Simulation summary

## bare RuAl(110), ordered monolayer of the carboxylic acid C19H38O2 (R-COOH → RCOO* + ½ H2, R = octadecyl), 5.32 molecules per nm², 2 per cell
r²SCAN+rVV10 on rev-vdW-DF2 geometries results
remark: this kind of calculation missed its lab check; r2SCAN+rVV10's magnetism here may be an artefact; such changes were mostly too negative
work function shift relative to the uncoated surface: -1.65 eV

## bare rutile SnO2(110), ordered monolayer of the phosphonic acid C12H24F3O3P (R-PO(OH)2 → RPO3H* + H*, R = 12,12,12-trifluorododecyl, H* on a surface anion), 2.33 molecules per nm², 1 per cell
BEEF-vdW on rev-vdW-DF2 geometries results
remark: this kind of calculation missed its lab check; sensitive to the slab's thickness; such changes were mostly too negative; protons moved, so the layer isn't quite the equation's product
work function shift ΔΦ on coating (vacuum-level step, excluding band bending): -0.81 eV